When MgAl2O4 (magnesium aluminum oxide) [No. 160] (-1.5% equibiaxial strain in (0001)) is calculated with LAK, the computed smallest direct gap is 5.785 eV.

When SnSe (tin(II) selenide) [No. 63] (uniaxially strained by -1.5% along [100], zero transverse strain) is calculated with vdW-DF-C09 (remark: doubtful), the computed smallest direct gap is 0.626 eV. Experimentally, unstrained SnSe (Pnma) has a smallest direct gap of 1.3 eV.

We ran PBE on AlGaIn2O6 [No. 146] (under uniaxial strain of -2.4% in the [1-100] direction) and found that its computed smallest direct gap is 1.996 eV.

When 2H-SiC [P63mc] (started as wurtzite) is calculated with GFN1-xTB (tight binding), the computed smallest direct gap is 4.221 eV. In experiments on SiC (3C, F-43m), the smallest direct gap is 5.8 eV (X5v-X1c critical point transition, assigned with band calculation, reflectivity).